Simulation summary

Formula, Case, Method, Remark, Result
"Pca2₁ Hf0.5Zr0.5O2 with 6.25% Cd on cation sites, compensated by vacancies on 3.12% of O sites", "stress-free, one quasi-random Hf15Zr15Cd2O62 cell, uniform polarization reversal with oxygen crossing the cation planes, through Pbcm", r²SCAN, the same calculation in r2SCAN+rVV10 missed its lab check; real films switch at far lower fields, "ideal coercive field from the steepest point of the switching energy profile, forward 18.1 MV/cm; intrinsic switching field from the maximum slope of the energy path, backward 18.3 MV/cm"
a vacancy of Pt in free-standing monolayer 1T-PtS2, -, r2SCAN+rVV10, an unsure charge correction; such values missed their lab check, trap level Et − Ev (2-/1-) 2.63 eV; trap depth Ec − Et (2-/1-) -0.57 eV; ε(-1/-2) − E_vac -4.05 eV
the aqueous equilibrium [AsO(OH)3] ⇌ [AsO2(OH)2]⁻ + H⁺, -, LC-ωPBE-D3(BJ)/SMD//B3LYP-D4 with no outer waters and a literature proton hydration energy, the same calculation in ωB97M-V/SMD missed its lab check; the method's mean absolute error on like measurements is 4.1 log units, acid ionization constant (pK_a) at 25 °C 5.6
SiMe3(NMe2) adsorbed on bare GaN(10-10), "coverage 1.01 per nm², intact", r2SCAN+rVV10, "at best metastable, as a reacted form is lower in r2SCAN+rVV10", "energy cost of deforming the surface to its adsorbed geometry 0.32 eV; deformation energy of the adsorbate 0.39 eV; interaction energy of the deformed adsorbate and surface -2.44 eV; ΔEc,nl on adsorption (nonlocal dispersion term) -0.58 eV"
amorphous Al2O3 with 7.2 OH per nm², "reaction O-H* + Hf(NMe2)4 → O-Hf(NMe2)3* + HNMe2 (Hf(NMe2)4 = tetrakis(dimethylamido)hafnium) at a full inhibitor layer of butylphosphonic acid (bound by BuPO3H2 + OH* → PC4H10O3* + H2O; 5.4 per nm²), 1.11 nm² cell, gas at 10 Pa", transition-state theory on rev-vdW-DF2//r2SCAN+rVV10, "not checked against measurements; from a constrained structure, not a true saddle; one patch of a glass that a learned potential made; the reference layer relaxed to a lower form; the slab has a lower form; with estimated vibrations", log10(k/s⁻¹) from the adsorbed state at 250 °C -133.4
amorphous oxide with a metal composition of In:Ga:Zn = 2:1:1, "H atom (of a hydroxyl; nearest O at 1.012 and 1.56 Å; its O has Ga at 1.89 Å (which has 4 O), Zn at 2.17 Å (5 O), In at 2.19 Å (5 O)) at interstitial H (charge +1; as a hydroxyl; nearest metals Ga at 2.5 Å, In at 2.6 Å, In at 2.6 Å, Zn at 2.8 Å and In at 2.9 Å)", HSE06 on r2SCAN geometries, "such values missed their lab check, which had only other elements; a learned potential made the glass", nuclear quadrupole coupling constant C_Q of ²H 0.161 MHz; asymmetry parameter η of the electric field gradient tensor 0.05
clean Cu(111) surface, "reaction [C2H5O]* + Hf(NMe2)4 → NMe2* + [C2H5O]Hf(NMe2)3 (Hf(NMe2)4 = tetrakis(dimethylamido)hafnium) at a full inhibitor layer of ethanol (bound by EtOH → C2H5O* + ½ H2; 4.7 per nm²), less one molecule per cell,, 1.48 nm² cell", r2SCAN+rVV10, "not checked against measurements; from a constrained structure, not a true saddle; the top may be a constrained point on the way into the layer", apparent activation energy relative to the separated reactants -0.36 eV; activation barrier from the adsorbed state 0.63 eV
the gas-phase reaction Y(EtCp)3 + NH3 → Y(EtCp)2(NH2) + EtCpH, -, transition-state theory on ωB97M-V//PBE0-D3(BJ), not checked against measurements; the saddle lies below the separated products; the barrier from the reactants' complex may be much higher, "log10(k′/s⁻¹), with k′ the pseudo-first-order rate constant at 100 Pa co-reactant and 200 °C -5.1; log10(k′/s⁻¹), with k′ the pseudo-first-order rate constant at 100 Pa co-reactant and 300 °C -3.8; log10(k′/s⁻¹), with k′ the pseudo-first-order rate constant at 100 Pa co-reactant and 400 °C -2.9"
amorphous oxide with a metal composition of In:Ga:Zn = 1:3:6, "O atom (bonded to 1 Ga and 2 Zn; 3.78 Å from the defect) at interstitial H (charge -1; as a hydroxyl; nearest metals Zn at 2.4 Å, Ga at 2.4 Å, Zn at 2.6 Å, Ga at 2.9 Å and Zn at 3.2 Å)", HSE06 on r2SCAN geometries, "such values missed their lab check; a learned potential made the glass; it may ionize in a larger cell; metals trap two of the electrons, and in HSE06 such forms are almost never as stable as charge +1", C_Q(¹⁷O) 6.18 MHz
vapor-phase ligand metathesis of RhCl(CO)2 with SiH2Cl2 giving RhH(CO)2 and SiHCl3, -, ωB97X-D3(BJ), -, Rh-H bond length in the first product (bond formed by the reaction) 1.52 Å; Mayer bond order of the new Rh-H bond in the first product 0.92; Hirshfeld stockholder charge on the first product's rhodium atom 0.08 e; length of the newly formed Si–Cl bond in the second product 2.03 Å; Mayer bond order between the newly bonded Si and Cl atoms in the second product 1.22; Hirshfeld charge on Si in the second product 0.35 e
adsorbate-free CoSi2(111) cut to expose an intact Si-Co-Si sandwich layer, "N atom (in C8H21N2Si; bonded to 2 C and Si, and to Si of the surface; one of 2 alike) of reacted SiH2(NEt2)2 (split into C8H21N2Si (on Co and Si) and H (on Co)), coverage 0.91 per nm²", r2SCAN ΔSCF on r2SCAN+rVV10 geometries, not checked against measurements; other products may be lower, "core-level N 1s binding-energy shift (relative to N bonded to 2 C and Si in gaseous SiH2(NEt2)2, after adding the adsorbate-free surface's work function) 1.09 eV; initial-state part of the N 1s shift (relative to N bonded to 2 C and Si in gaseous SiH2(NEt2)2, after adding the adsorbate-free surface's work function) 3.60 eV; final-state (screening) part of the N 1s shift (relative to N bonded to 2 C and Si in gaseous SiH2(NEt2)2, after adding the adsorbate-free surface's work function) -2.51 eV"
layered hexagonal (held flat) AlN with Lu on 33.3% of the cation sites, "clamped to the wurtzite phase's (0001) plane at -1% biaxial strain, one quasi-random Al32Lu16N48 cell", r2SCAN+rVV10, not checked against measurements, total energy relative to the wurtzite-structure film 385.2 meV per formula unit
monoclinic HfO2, "Hf-site Rh, net spin 1 μB at charge -2 and 0 μB at charge -3, in a metastable form at charge -2", r²SCAN, such energies were too low in their lab check, "vertical optical emission energy, conduction band to defect, charge -2 before capture 0.40 eV; vertical photoionization energy for electron emission from charge state -3 2.14 eV"
amorphous oxide with a metal composition of In:Ga:Zn = 2:1:2, "O atom (bonded to 3 In; 2.96 Å from the defect) at an O vacancy holding two H (charge +2; as one H on metal and a hydroxyl; the missing O was bonded to 3 In and 1 Ga; nearest metals Ga at 1.8 Å, In at 2.3 Å, In at 2.5 Å, In at 2.5 Å and Ga at 3.6 Å)", r²SCAN, "not checked against measurements; a learned potential made the glass; without the cell's charged background, about 0.2 eV higher per unit of positive charge; with the core hole its sign may differ", O 1s XPS binding energy shift (initial-state approximation) referenced to the mean of all O sites in the defect-free film -0.15 eV; initial-state oxygen 1s core-electron binding energy minus that of the same atom without the defect 0.32 eV
nitrogen-doped 4H-SiC (P6_3mc) containing 1.0×10²¹ cm⁻³ of substitutional N_Si (2.08% of that sublattice), "periodic array of neutral dopants, site beside 4 C (hexagonal), at the undoped r2SCAN lattice, site symmetry 3m, no spin-orbit coupling", r²SCAN, "not checked against measurements; another form is close in energy, and other methods may prefer it", total magnetization per dopant atom 1 Bohr magnetons; on-site magnetic moment of nitrogen 0.22 Bohr magnetons; magnetic moment on the atoms neighboring N 0.28 Bohr magnetons
the aqueous cleavage of the Al-O bond of Al(OH)2(H2O)-OAl(OH)2(H2O) (a cluster model of Al2O3) by H2SO4, "3 further explicit waters, etchant at 1 mol/L, its parts already together, a path on which the metal first binds the new group", ωB97M-V/SMD//B3LYP-D4, "this method missed its lab check; includes the metal's uptake of water; the metal may hold too few waters; forms with a further bridge, which can be much lower, were left out", "electronic energy of the reactant complex relative to the isolated reactants -111.0 kJ mol⁻¹; ΔE‡_el (separated reactants → TS1, Al-O bond formation) -122.3 kJ mol⁻¹; electronic energy change from separated reactants to the intermediate in which the metal has gained a ligand other than water and the bond is still intact -187.9 kJ mol⁻¹; relative electronic energy of TS2 (Al–O scission with 2 H transfers, separated reactants = 0) -119.0 kJ mol⁻¹; ΔEel(separated reactants → product complex) -137.3 kJ mol⁻¹"
"initially bare Al(110), after adsorbing 2.2 O per nm²", 0.90 nm² cell, r2SCAN+rVV10, this method missed its lab check on level shifts, work function Φ 4.07 eV; change in surface work function compared with the surface before modification -0.10 eV
a free-standing (110) film of 8 cation layers cut from polar orthorhombic (Pca21) Hf0.5Zr0.5O2, "polar axis c, Hf and Zr in alternate planes, with 3 HCl taken up on each face per 37 Å² cell", one-shot HSE06 on r2SCAN+rVV10 orbitals and geometries, not checked against measurements; sensitive to the arrangement of H; the k-mesh can miss a band edge, electron affinity measured from the bulk EC to the mean of the two surface vacuum levels 3.60 eV
the reaction MoCl5* + BH2* → MoCl4* + BH2Cl* on Mo(111), -, RPBE//rev-vdW-DF2, this method puts whole depositions too far uphill, "reaction energy relative to isolated adsorbed species, without coadsorbate interactions 0.34 eV"
Si(100)-2×1 fully terminated by H–Si–Si–H dimers, "reaction Si-H* + SiH3(NSi2H6) → Si-NSi2H6* + SiH4 (ligand's swap with surface hydrogen), 1.18 nm² cell", r2SCAN+rVV10, "its k-points omit Γ, so the gap may be too wide", highest occupied level of the slab relative to the vacuum level before the reaction -5.25 eV; slab ε_LUMO referenced to the vacuum level (before reaction) -3.56 eV; highest occupied level of the slab relative to the vacuum level after the reaction and removal of any gaseous product -5.16 eV; slab LUMO energy relative to vacuum after the reaction step (any gaseous product removed) -3.52 eV
H diffusion along the coincidence interface of Rh(111) with Al-terminated α-Al2O3(0001), "matched at 3:1 surface cells, rotated by 30°, Al2O3 strained by -2.2% and -2.2%", PBEsol, the same calculation in r2SCAN missed its lab check; an idealized interface; the cell's two interfaces act on each other across the thin layer, interstitial H migration energy along [-101] 0.31 eV; interstitial H migration energy along [1-21] 0.31 eV
adsorbed tantalum cluster of 5 atoms on clean MgO(100), lowest heaped or upright form, r2SCAN+rVV10, -, "shortest intracluster Ta–Ta distance 2.51 Å; min. distance to a surface oxygen atom 2.18 Å; Q_Bader of the cluster -0.11 e; Hirshfeld-partitioned net spin moment on the supported cluster 0.8 Bohr magnetons; E_adh (vs. isolated cluster at its as-adsorbed geometry, positive if bound) 5.28 eV"
BF3 on AlN(0001) with the top Al atoms 75% NH2- and 25% NH3-covered, "coverage 1.00 per nm², intact", ωB97M-V//r2SCAN+rVV10, not checked against measurements; the slab has an unscreened polarization field, adsorption energy E_ads (negative = exothermic) -1.11 eV
anti-CdI2-type Ta2C, -, PBEsol + Boltzmann transport with electron-phonon scattering, the same calculation in r2SCAN missed its lab check on Hall coefficients for a constant mean free path, "ordinary RH at 295 K (H ∥ a, low-field limit, negative if electron-like) -28.0 ×10⁻¹⁰ m³/C; ordinary part of the weak-field Hall coefficient at 295 K for H//c (RH < 0 if electron-like) -20.1 ×10⁻¹⁰ m³/C; directional mean of the ordinary Hall coefficient for ωcτ ≪ 1 at 295 K (RH < 0 for electrons) -25.4 ×10⁻¹⁰ m³/C; phonon-limited μH at 295 K (from directional averages) 180 cm²/Vs"
Ta4AlC3 MAX phase, r2SCAN structure, PBEsol, -, mean Fermi velocity vF 4.42 ×10⁵ m/s
a-InGaZnO4 (cooling rate 3 K/ps), "O atom (bonded to 1 In, 2 Ga and 1 Zn at 1.90 to 2.39 Å), defect-free, quenched sample 8", r²SCAN, such values missed their lab check; a learned potential made the glass, C_Q(¹⁷O) -2.02 MHz; asymmetry parameter η of the electric field gradient tensor 0.71
gas-phase reaction ZrCp(OtBu)3 → ZrCp(OtBu)2 + OtBu, -, r2SCAN-D4//PBE0-D3(BJ), not checked against measurements, BDE_298 432.3 kJ mol⁻¹
β-phase Ga2O3 (C2/m) at a doping level of 3.2×10²¹ cm⁻³ (Ce substituting for 8.33% of the Ga atoms), "periodic array of neutral dopants, site beside 6 O, at the undoped r2SCAN lattice, no spin-orbit coupling", LAK on r2SCAN geometries, "not checked against measurements; dopant states pin the Fermi level, so the carrier count is an estimate; the valence band edge is ill-defined", mean energy of the minority-spin Ce f level in the conduction band (above the valence band edge) 6.39 eV; bottom of the minority-spin Ce f level in the conduction band (above the valence band edge) 5.96 eV; top of the minority-spin Ce f level in the conduction band (above the valence band edge) 7.27 eV; filling of the minority-spin Ce f level in the conduction band 0.0 %; share on Ce of the minority-spin Ce f level in the conduction band 82 %
"fluorinated rutile SnO2(110), with 9.3 F per nm²", "reaction Sn(acac)2* + 2 F* → Sn vacancy + SnF2(acac)2(g) at a top Sn atom (originally bonded to 5 O and 1 F), 1.29 nm² cell", HSE06-D3(BJ)//r2SCAN+rVV10, not checked against measurements; a state may be metastable; sensitive to the slab's thickness, energy to desorb the etch product 3.77 eV
"aqueous conversion of [Ru(HO2)(OH)(H2O)4]²⁺ (octahedral, triplet, ligand bound by 1 O, protonated at O) to [Ru(HO2)(OH)(H2O)4]²⁺ (octahedral, singlet, ligand bound by 1 O, protonated at O)", "ligand, in any protonation state: peroxide", ωB97M-V/SMD//B3LYP-D4 with no outer waters, not checked against measurements, standard Gibbs energy difference (products − reactants) at 25 °C 3.7 kJ mol⁻¹
amorphous gallium-zinc oxide (2:1 Ga:Zn), "O atom (neighbours Ga at 1.85 Å (which has 4 O), Ga at 1.87 Å (4 O), Zn at 1.94 Å (4 O); 5.59 Å from the defect) at an O vacancy holding one H (charge 0; as H on metal; the missing O was bonded to 2 Ga and 2 Zn; nearest metals Zn at 1.7 Å, Ga at 2.1 Å, Zn at 2.4 Å, Ga at 2.5 Å and Ga at 3.5 Å)", r²SCAN, not checked against measurements; a learned potential made the glass; this form is never the stable one in HSE06, isotropic component of the ¹⁷O hyperfine tensor -104 MHz; oxygen-17 principal hyperfine parameter A of smallest magnitude -93.0 MHz; ¹⁷O hyperfine principal value (intermediate in magnitude) -94.0 MHz; ¹⁷O hyperfine coupling Azz (largest-magnitude principal value) -126 MHz
"interstitial O in a stack of a-HfO2 between W(110) electrodes, O-enriched by 6.2 per nm²", "1.4 Å from the electrode's outer plane at interface 2, 8.8×10¹³ per cm²", PBEsol, one site in one model, electrons donated by the defect to the electrode (Bader) -0.94; Bader charge of the O atom -1.22 e